With GGA-PBEsol, we obtain for Sc2RuIn (P4/mmm) (remark: without LO-TO splitting) a highest phonon wavenumber at q = 0 (without LO–TO splitting) of 296 1/cm. Calculations on La2RuC (Immm) with GGA-PBEsol (remark: without LO-TO splitting) yield a highest phonon wavenumber at q = 0 (without LO–TO splitting) of 730 1/cm. With GGA-PBEsol, we obtain for PbRuTeO6 (P312) (+2% biaxial (0001) strain at constant perpendicular cell length) (remark: without LO-TO splitting) a highest phonon wavenumber at q = 0 (without LO–TO splitting) of 622 1/cm. With GGA-PBEsol, we obtain for AlBP2 (Pmn21) ([100] axis strained uniaxially by +2.25%) (remark: without LO-TO splitting) a highest phonon wavenumber at q = 0 (without LO–TO splitting) of 682 1/cm. With PET-OMAD-S (machine-learned potential), we obtain for Cs4KH5 (R-3m) (remark: without LO-TO splitting) a highest phonon wavenumber at q = 0 (without LO–TO splitting) of 658 1/cm. Calculations on Mn3HgTe4 (Pm) with GGA-PBEsol (remark: not the ground state; without LO-TO splitting) yield a highest phonon wavenumber at q = 0 (without LO–TO splitting) of 193 1/cm. Calculations on MoCuAl4 (I4/mmm) with EAM (force field) (remark: without LO-TO splitting) yield a highest phonon wavenumber at q = 0 (without LO–TO splitting) of 294 1/cm. With DFT-LDA, we obtain for CdAs2 (I4122) (remark: without LO-TO splitting) a highest phonon wavenumber at q = 0 (without LO–TO splitting) of 257 1/cm. Calculations on SO3 (P21/c) (+3% biaxial (010) strain at constant perpendicular cell length) with r2SCAN+D3(BJ) (remark: without LO-TO splitting) yield a highest phonon wavenumber at q = 0 (without LO–TO splitting) of 1524 1/cm. With PET-MAD-S 1.6 (machine-learned potential), we obtain for W3TaGeSi7 (P4mm) (remark: without LO-TO splitting) a highest phonon wavenumber at q = 0 (without LO–TO splitting) of 447 1/cm. Calculations on BeZn3SSe3 (P3m1) with r²SCAN (remark: without LO-TO splitting) yield a highest phonon wavenumber at q = 0 (without LO–TO splitting) of 518 1/cm. With SevenNet-0 (machine-learned potential), we obtain for BaCu2Se2 (P-3m1) (remark: without LO-TO splitting) a highest phonon wavenumber at q = 0 (without LO–TO splitting) of 181 1/cm.